{"compound": "Rh6CoPt2", "system": "(100) film, about 11 Å thick (on the ordered crystal's own axes), with Ru for the outermost Rh", "method": "PBEsol+DMFT", "largest persistent d-electron local moment in the paramagnet [Bohr magnetons]": 1.053, "largest instantaneous d-shell magnetic moment [Bohr magnetons]": 1.832, "effective mass enhancement": 1.640}
{"compound": "rhombohedral Al5P2AsSb2", "space_group": "R3m, No. 160", "method": "HSE06", "lattice parameter along the a axis [angstrom]": 4.089, "unit-cell edge length c [angstrom]": 50.32, "crystallographic density D_x [g/cm³]": 3.522, "mean nearest-neighbour distance [angstrom]": 2.461, "smallest interatomic separation [angstrom]": 2.370}
{"compound": "tetragonal TaZrC2", "space_group": "P4/nmm, No. 129", "method": "vdW-DF-cx", "theoretical VBM–CBM gap [eV]": 0.00}
{"compound": "Pt2S3Se", "system": "neutral S-on-Se antisite defect in a sheet, 36 atoms per supercell", "method": "HSE06", "z_max − z_min of the atomic positions [angstrom]": 2.822, "average outward displacement of the defect's nearest neighbors [angstrom]": -0.008, "max. displacement of host atoms [angstrom]": 0.039}
{"compound": "monoclinic Ta2Zr4C5", "space_group": "C2/m, No. 12", "method": "MACE-MPA-0 (machine-learned potential)", "bulk modulus B [GPa]": 231}
{"compound": "monoclinic V3Ti5C2N2(010) surface", "space_group": "Cm, No. 8", "system": "thickness t = 6.8 Å", "method": "r2SCAN", "average DOS within approximately ±0.2 eV of the Fermi level [states/eV per atom]": 0.605, "spin polarization P close to the Fermi level [%]": 9.72}
{"compound": "tetragonal MoFr2OCl5", "space_group": "I4mm, No. 107", "system": "neutral O vacancy defect, 36 atoms per supercell", "method": "SOGGA", "theoretical energy of the lowest unoccupied state relative to the highest occupied state [eV]": 0.062}
{"compound": "cubic NbFr2Br6(110) surface", "space_group": "Fm-3m, No. 225", "system": "thickness t = 3.8 Å", "method": "r2SCAN", "γ_surf [J/m²]": 0.13}
{"compound": "monoclinic Cd2Cs2OSe2(010) surface", "space_group": "C2/m, No. 12", "system": "thickness t = 8.7 Å", "method": "HSE06", "theoretical VBM–CBM gap [eV]": 2.49}
{"compound": "hexagonal Co6BSi2", "space_group": "P-62m, No. 189", "system": "neutral Co-on-Si antisite defect, 27 atoms per supercell, pure elements as reference", "method": "MACE-MPA-0 (machine-learned potential)", "defect formation energy [eV]": 1.61}
{"compound": "monoclinic NbOCl2Br", "space_group": "C2, No. 5", "system": "neutral O vacancy defect, 30 atoms per supercell", "method": "rVV10", "net spin magnetization integrated over the cell [Bohr magnetons]": 2, "largest local magnetic moment (spin contribution) [Bohr magnetons]": 0.432}
{"compound": "D024 TiPt3", "space_group": "P63/mmc", "system": "Bi substituting for Ti (site 2 of 2), 1 in 12", "method": "HSE06", "ΔE_sub [eV]": 3.80}